DFT results

| compound | functional | remark | result |
|---|---|---|---|
| SiGe (90.625% Ge)–SiGe (53.125% Ge) heterointerface, coherently strained to (110)-oriented Ge | HSE06 with spin–orbit coupling | - | band offset CBM(second layer) − CBM(first layer) -0.084 eV; band offset VBM(first layer) − VBM(second layer) 0.232 eV; computed energy gap of the first layer 0.749 eV; computed energy gap of the second layer 0.897 eV |
| tetragonal Ba₂OTe(001) grown on tetragonal yttrium pyrogermanate (001) | r2SCAN+rVV10 | - | shortest film–substrate distance 2.74 Å |
| P4/nmm SnO(001) on C2/m Sb2AsS2(20-1) | r2SCAN+rVV10 with HSE06 band edges | - | band offset VBM(film) − VBM(substrate) -0.04 eV; band offset CBM(film) − CBM(substrate) -0.41 eV |
| trigonal lanthanum oxide (0001) grown on cubic molybdenum(111) | r2SCAN+rVV10 | an idealized interface; this method failed its lab check | inverse interface capacitance (electronic response only) -1.5 m²/F; additional equivalent oxide thickness (EOT) with clamped ions -0.5 Å |